Computed values

With r2SCAN+rVV10, we obtain for a niobium dopant on a bismuth site (Nb_Bi) in monoclinic BiSbTe₃ [P2/m] (chemically ordered alloy) (remark: the spin is unsure) a m_loc(Nb), q = -1, PAW-sphere projection of 1.76 μ_B. With r²SCAN, we obtain for a niobium dopant on an indium site (Nb_In) in tetragonal ordered In₀.₅Al₀.₅P [P4̄m2] (remark: the spin is unsure) a m_loc(Nb), q = -1, PAW-sphere projection of 1.53 μ_B.